[DFT-PBEsol] CHf₃Sn (space group #221), wavelength: 633, thickness: 10: lowest plasma energy ħω_p over all polarisations = 3.54 eV, plasma frequency anisotropy ω_p,mid/ω_p,max along the principal axes = 1, negative of the ratio of the real to the imaginary part of the permittivity at 633 nm = 0.00, width of the energy window where the principal components of Re ε differ in sign = 0.00 eV, ΔR between polarizations at 633 nm = 0 points
[DFT (r2SCAN)] PSc₃ (space group #62), wavelength: 633, thickness: 10: lowest plasma energy ħω_p over all polarisations = 1.03 eV, reflectance R at λ = 633 nm = 50 %, negative of the ratio of the real to the imaginary part of the permittivity at 633 nm = 0.08, L* value = 73, a* = 3, b* color value (+ yellow, − blue) = 9
[DFT (r2SCAN)] LiO₃Sc₂ (space group #65): lowest plasma energy ħω_p over all polarisations = 4.24 eV, integrated solar absorptance A_sol of an optically flat surface = 40 %, negative of the ratio of the real to the imaginary part of the permittivity at 633 nm = 1.58, reflectance R at λ = 633 nm = 56 %, visible light transmission (VLT) at 10 nm film thickness = 89 %, ΔR between polarizations at 633 nm = 59 points
[DFT-PBE] MgPtSi (space group #62), wavelength: 633, thickness: 10: lowest plasma energy ħω_p over all polarisations = 4.43 eV, reflectance R at λ = 633 nm = 64 %, negative of the ratio of the real to the imaginary part of the permittivity at 633 nm = 0.59, L* value = 79, a* = 5, b* color value (+ yellow, − blue) = 4
[DFT-PBEsol] PdRhSi (space group #189), wavelength: 633, thickness: 10: lowest plasma energy ħω_p over all polarisations = 3.79 eV, reflectance R at λ = 633 nm = 49 %, negative of the ratio of the real to the imaginary part of the permittivity at 633 nm = 0.03, L* value = 75, a* = 0.00, b* color value (+ yellow, − blue) = 2
[DFT-PBEsol] In2Te (space group P4/nmm), wavelength: 800, thickness: 10: lowest plasma energy ħω_p over all polarisations = 3.85 eV, reflectance R at λ = 800 nm = 69 %, negative of the ratio of the real to the imaginary part of the permittivity at 800 nm = 0.00, L* value = 88, a* = 0.00, b* color value (+ yellow, − blue) = 1
[DFT (r2SCAN)] HgS₂Ta (space group #187): lowest plasma energy ħω_p over all polarisations = 0.95 eV, integrated solar absorptance A_sol of an optically flat surface = 63 %, negative of the ratio of the real to the imaginary part of the permittivity at 633 nm = 0.00, reflectance R at λ = 633 nm = 35 %, visible light transmission (VLT) at 10 nm film thickness = 42 %
[DFT-PBEsol] GaMg₂Zn (space group #225), wavelength: 800, thickness: 10: lowest plasma energy ħω_p over all polarisations = 9.06 eV, plasma frequency anisotropy ω_p,mid/ω_p,max along the principal axes = 1, reflectance R at λ = 800 nm = 94 %, negative of the ratio of the real to the imaginary part of the permittivity at 800 nm = 4.42, L* value = 86, a* = 10